Compound & Symmetry & System & Method & Remark & Result \\
\hline
wurtzite GaN & P63mc & As on N's site next to F on N's site, charge +1, spin 1/2, about C1 symmetry & HSE06 & this charge is never the stable one & spin population summed over all As atoms 0.03 electrons; spin population summed over all F atoms 0.10 electrons; spin population summed over all Ga atoms 0.55 electrons; spin population summed over all N atoms 0.33 electrons \\
zinc-blende gallium arsenide & F-43m & substitutional Zr on the Ga site (ZrGa), q = 0, S = 1/2, point group approx. D2 & r2SCAN on HSE06 geometries & another electronic state than HSE06's & spin population summed over all As atoms 0.15 electrons; spin population summed over all Ga atoms 0.15 electrons; spin population summed over all Zr atoms 0.70 electrons \\
C & Fd-3m & As on C's site next to Be on C's site, charge 0, spin 1/2, about C3v symmetry & PBEsol on HSE06 geometries & - & spin population summed over all As atoms 0.20 electrons; spin population summed over all Be atoms 0.12 electrons; spin population summed over all C atoms 0.67 electrons \\
α-germanium & - & As–vacancy pair (E center) (VGe–AsGe), expt. lattice, Q = 0, spin state S = 1/2, point symmetry ≈ Cs & PBEsol on HSE06 geometries & probably depends on the cell's size; sensitive to the k-mesh & spin population summed over all As atoms 0.01 electrons; spin population summed over all Ge atoms 0.99 electrons \\